| crystal | case | theory | remark | result |
|---|---|---|---|---|
| (-111)-oriented monoclinic ZrO2 after surface hydroxylation (4.5 × 10¹⁴ OH/cm² in bridging sites) | N atom (in C4H13HfN2O; bonded to 2 C and Hf, and to Zr of the surface) of the adsorbed product of the step O-Hf(NMe2)3* + H2O → O-Hf(NMe2)2(OH)* + HNMe2 (earlier: Hf(NMe2)4 binds at O-H and loses NMe2 as HNMe2), at a coverage of 0.75/nm² | PBEsol ΔSCF on r²SCAN+rVV10 geometries | its lab check passed, but had no case like this; the product may have lower forms | N 1s core-level binding energy (CLBE, from the surface's pre-adsorption vacuum level, aligned to one measured peak) 402.83 eV |
| bare monoclinic HfO2(001) | N atom (bonded to N, and to Hf of the surface) of intact adsorbed N2, coverage 0.95 per nm² | r²SCAN ΔSCF on r²SCAN+rVV10 geometries | its lab check passed, but had no case like this; the surface is metastable, as it has a lower form; less sure, as electrons probably drifted into a level that the hole pulls down | N 1s core-level binding energy (CLBE, from the surface's pre-adsorption vacuum level, aligned to one measured peak) 408.50 eV |
| bare Co(0001) | N atom (bonded to H, C and N) of intact adsorbed 1,2,4-triazole, coverage 1.19 per nm² | r²SCAN ΔSCF on r²SCAN+rVV10 geometries | its lab check passed, but had no case like this | N 1s core-level binding energy relative to EF (calibrated against one experimental peak) 401.13 eV |
| bare β-Si3N4(10-10) | surface N atom (bonded to 2 Si, and to Si of the adsorbate; level with the adsorbate-free surface's top heavy atom) beside reacted SiH4 (split into SiH3 (on N) and H (on Si)), coverage 0.76 per nm² | PBEsol ΔSCF on r²SCAN+rVV10 geometries | its lab check passed, but had no case like this; other products may be lower | N 1s core-level binding energy (CLBE, from the surface's pre-adsorption vacuum level, aligned to one measured peak) 403.22 eV; ΔEB(N 1s) relative to the substrate line -0.44 eV |
| distorted form of the adsorbate-free c-TaN(100) surface | surface N atom (bonded to 4 Ta, and to Si of the adsorbate; 0.3 Å above the adsorbate-free surface's top heavy atom) beside intact adsorbed SiH2Cl2, at a coverage of 0.65/nm² | RPBE ΔSCF on r²SCAN+rVV10 geometries | its lab check passed, but had no case like this; the thin slab distorts; the surface is metastable, as it has a lower form; the slab is probably too thin, so it may be 0.4 eV off; at best metastable, as a reacted form is lower | N 1s core-level binding energy relative to EF (calibrated against one experimental peak) 398.35 eV; ΔEB(N 1s) relative to the substrate line -0.10 eV |
| SiO2(101) (α-cristobalite, single SiOH: 4.9 nm⁻²) | N atom (in C9H17N2O3Zr; bonded to 2 C and Zr; one of 2 alike) of the adsorbed product of the step O-Zr(C5H5)(NMe2)2* + O3 → O-Zr(NMe2)2(C5H5O3)* (earlier: ZrCp(NMe2)3 binds at O-H and loses NMe2 as HNMe2), at a coverage of 0.61/nm² | r²SCAN ΔSCF on r²SCAN+rVV10 geometries | its lab check passed, but had no case like this; the product may have lower forms | N 1s core-level binding energy (CLBE, from the surface's pre-adsorption vacuum level, aligned to one measured peak) 403.27 eV |
| amorphous HfO2 on amorphous InGaZn4O7 | added N atom (bonded to 1 H at 1.02 Å, 2 Ga at 1.90 to 1.91 Å and 1 Zn at 2.00 Å; 6.7 Å into the amorphous InGaZn4O7 from the interface) at N on O's site with added H (charge 0; 6.8 Å into the amorphous InGaZn4O7 from the interface) in a stack | HSE06 ΔSCF | atoms' shifts narrowly missed their lab check; one small model of the interface | N 1s peak position (binding energy, amorphous InGaZn4O7 VBM at zero, calibrated to one experimental peak) 395.40 eV |
| orthorhombic Hf0.5Zr0.5O2 thin film between (111)-oriented TiN electrodes, with 5.6 additional oxygen atoms per square nanometer | added N atom (bonded to 3 Ti at 2.08 to 2.12 Å and 1 Zr at 2.10 Å; 1.3 Å outside the electrode's outer plane that the polarization points away from) at N on O's site (1.3 Å outside the electrode's outer plane that the polarization points away from) in a stack | LAK ΔSCF on r²SCAN geometries | atoms' shifts narrowly missed their lab check; one small model of the interface; the oxide has a head-to-head domain wall | N 1s BE (vs. EF, calibrated to one measured line) 396.60 eV; ΔEB(N 1s) relative to the electrode-interior average without the defect -0.30 eV |
| junction of amorphous HfO2 and amorphous SiO2 between TiN(001) slabs with its oxygen content raised by 1.7 atoms per square nanometer | N atom (bonded to 1 H at 1.02 Å and 5 Ti at 2.13 to 2.29 Å; bonded to the added H; in the electrode's outer plane against the amorphous HfO2) at interstitial H (1.0 Å outside the electrode's outer plane against the amorphous HfO2) in a stack | LAK ΔSCF on r²SCAN geometries | atoms' shifts narrowly missed their lab check; one small model of the interface; the stack has a lower, rebuilt form | N 1s BE (vs. EF, calibrated to one measured line) 397.38 eV; ΔEB(N 1s) relative to the electrode-interior average without the defect 0.26 eV |
| hydroxylated hexagonal La2O3(0001) with a surface OH concentration of 10.0 × 10¹⁴ cm⁻² | N atom (in C7H12HfNO; bonded to 2 C and Hf, and to La of the surface) of the adsorbed product of the step O-Hf(C5H5)(NMe2)2* + H2O → O-Hf(C5H5)(NMe2)(OH)* + HNMe2 (earlier: HfCp(NMe2)3 binds at O-H and loses NMe2 as HNMe2), at a coverage of 0.83/nm² | HSE06 ΔSCF on r²SCAN+rVV10 geometries | its lab check passed, but had no case like this; one of several forms of this termination; the surface is metastable, as it has a lower form; the product may have lower forms; a little less sure, as it converged slowly | N 1s core-level binding energy (CLBE, from the surface's pre-adsorption vacuum level, aligned to one measured peak) 401.34 eV |
| pristine C54 TiSi2(001) | N atom (bonded to 2 C and Zr) of intact adsorbed Zr(NMe2)4, at a coverage of 0.64/nm² | RPBE ΔSCF on r²SCAN+rVV10 geometries | its lab check passed, but had no case like this; the thin slab distorts; the surface is metastable, as it has a lower form; a bond of the surface opens; the hole is probably overscreened in this small cell; a charge-transfer final state, so the main line may lie higher | N 1s core-level binding energy relative to EF (calibrated against one experimental peak) 398.20 eV |
| bare wurtzite ZnO(10-10) surface | N atom (in C2H6N; bonded to 2 C, and to 2 Zn of the surface) of the adsorbed product of the step ZrCp(NMe2)3 → Zr(C5H5)(NMe2)2* + NMe2*, at a coverage of 0.75/nm² | HSE06 ΔSCF on r²SCAN+rVV10 geometries | its lab check passed, but had no case like this; the product may have lower forms | N 1s core-level binding energy (CLBE, from the surface's pre-adsorption vacuum level, aligned to one measured peak) 402.81 eV |
| GaN(10-10), with one F on each top Ga and one H on each top N | N atom (in C8H25HfN4; bonded to 2 C and Hf; one of 3 alike) of reacted Hf(NMe2)4 (turned into C8H25HfN4 (with H from the slab, on F)), at a coverage of 1.01/nm² | PBEsol ΔSCF on r²SCAN+rVV10 geometries | its lab check passed, but had no case like this; other products may be lower | N 1s core-level binding energy (CLBE, from the surface's pre-adsorption vacuum level, aligned to one measured peak) 403.74 eV; ΔEB(N 1s) relative to the substrate line -0.09 eV |
| TiN(001)/a-Al2O3/TiN(001) MIM structure with 5.2 added oxygen atoms per nm² | N atom (bonded to 6 Ti at 2.10 to 2.15 Å; 3.0 Å from the defect's centre; 2.2 Å into the electrode from the electrode's other outer plane) at an N vacancy (4.3 Å into the electrode from the electrode's outer plane) in a stack | LAK ΔSCF on r²SCAN geometries | atoms' shifts narrowly missed their lab check; one small model of the interface; the stack has a lower, rebuilt form | N 1s BE (vs. EF, calibrated to one measured line) 397.07 eV; ΔEB(N 1s) relative to the electrode-interior average without the defect -0.17 eV |
| amorphous InGaZnO4 with 6.9 OH per nm² | N atom (in C8H19N2Ta; bonded to C and Ta) of the adsorbed product of the step O-H* + O-Ta(NtBu)(NEt2)2* → (O)2Ta(NtBu)(NEt2)* + HNEt2 (earlier: Ta(NtBu)(NEt2)3 binds at O-H and loses NEt2 as HNEt2), coverage 0.86 per nm² | HSE06 ΔSCF on r²SCAN+rVV10 geometries | its lab check passed, but had no case like this; one small patch, and a learned potential made the glass; the surface is metastable, as it has a lower form; the product may have lower forms | N 1s core-level binding energy (CLBE, from the surface's pre-adsorption vacuum level, aligned to one measured peak) 400.88 eV |
| OH-terminated anatase TiO2(001) (4.7 terminal OH nm⁻²) | N atom (in C8H26N4Zr; bonded to H, 2 C and Zr; donating an H bond to O; one of 2 alike) of reacted Zr(NMe2)4 (turned into C8H26N4Zr (with H2 from the slab, on O)), at a coverage of 0.78/nm² | HSE06 ΔSCF on r²SCAN+rVV10 geometries | its lab check passed, but had no case like this; the real surface's full reconstruction is left out; other products may be lower | N 1s core-level binding energy (CLBE, from the surface's pre-adsorption vacuum level, aligned to one measured peak) 405.09 eV |
| adsorbate-free Cu (111) facet | N atom (bonded to 2 C and Sn, and to Cu of the surface; one of 2 alike) of intact adsorbed Sn(NMe2)4, at a coverage of 0.67/nm² | r²SCAN ΔSCF on r²SCAN+rVV10 geometries | its lab check passed, but had no case like this; partly dissociated, with a bond stretched by over 18%; at best metastable, as a reacted form is lower | N 1s core-level binding energy relative to EF (calibrated against one experimental peak) 397.16 eV |
| clean, symmetrically dimerized (2×1) diamond(100) surface | N atom (in C8H23HfN4; bonded to 2 C and Hf; N-C 1.45 Å, N-Hf 2.03 Å) of reacted Hf(NMe2)4 (split into C8H23HfN4 (on C) and H (on C)), at a coverage of 0.99/nm² | HSE06 ΔSCF on r²SCAN+rVV10 geometries | its lab check passed, but had no case like this; other products may be lower | N 1s core-level binding energy (CLBE, from the surface's pre-adsorption vacuum level, aligned to one measured peak) 403.31 eV |
| bare W(110) | N atom (in CH3N; bonded to C, and to 3 W of the surface) of the adsorbed product of the step NMe2* → NMe* + CH3* (earlier: NMe2 is adsorbed alone), coverage 0.88 per nm² | RPBE ΔSCF on r²SCAN+rVV10 geometries | its lab check passed, but had no case like this; the product may have lower forms | N 1s core-level binding energy relative to EF (calibrated against one experimental peak) 397.58 eV |
| adsorbate-free Re (0001) facet | N atom (in C2H6N; bonded to 2 C, and to 2 Re of the surface) of the adsorbed product of the step SiMe3(NMe2) → SiMe3* + NMe2*, at a coverage of 0.95/nm² | PBEsol ΔSCF on r²SCAN+rVV10 geometries | its lab check passed, but had no case like this; the product may have lower forms | N 1s core-level binding energy relative to EF (calibrated against one experimental peak) 398.72 eV |
| adsorbate-free Pt (111) facet | N atom (in C6H18HfN3; bonded to 2 C and Hf, and to Pt of the surface) of the adsorbed product of the step Hf(NMe2)4 → Hf(NMe2)3* + NMe2*, at a coverage of 0.94/nm² | RPBE ΔSCF on r²SCAN+rVV10 geometries | its lab check passed, but had no case like this; the program warned about the relaxation's electronic state; the product may have lower forms | N 1s core-level binding energy relative to EF (calibrated against one experimental peak) 398.36 eV |
| adsorbate-free Ir (111) facet | N atom (bonded to H and 2 C, and to Ir of the surface) of intact adsorbed HNEtMe, at a coverage of 0.98/nm² | RPBE ΔSCF on r²SCAN+rVV10 geometries | its lab check passed, but had no case like this | N 1s core-level binding energy relative to EF (calibrated against one experimental peak) 399.78 eV |
| Ru(0001), with a full layer of H in fcc hollows | N atom (in a molecule with no bond to the surface; bonded to N and C) of intact adsorbed benzotriazole, coverage 0.99 per nm² | PBEsol ΔSCF on r²SCAN+rVV10 geometries | its lab check passed, but had no case like this; a charge-transfer final state, so the main line may lie higher | N 1s core-level binding energy relative to EF (calibrated against one experimental peak) 398.80 eV |
| clean AlN(10-10) slab | N atom (in C9H24HfN3; bonded to 2 C and Hf) of reacted Hf(NEtMe)4 (split into C9H24HfN3 (on Al and N) and C3H8N (on Al)), at a coverage of 0.59/nm² | HSE06 ΔSCF on r²SCAN+rVV10 geometries | its lab check passed, but had no case like this; other products may be lower | N 1s core-level binding energy (CLBE, from the surface's pre-adsorption vacuum level, aligned to one measured peak) 402.88 eV; ΔEB(N 1s) relative to the substrate line 1.76 eV |